Compound & Symmetry & System & Functional & Remark & Electron work function [eV] \\
\hline
NiHf3Ge2 & Pnma, no. 62 & (100) face, 10.6 Å film & r2SCAN+rVV10 & - & 4.34 \\
HgTi & - & (101)-oriented film, about 14 Å thick, with Cd for the outermost Hg & WC & doubtful & 4.03 \\